With DFT-HSE06, we obtain for Se$_2$SnSr in #8 a theoretical minimum vertical band gap of 0.823 eV.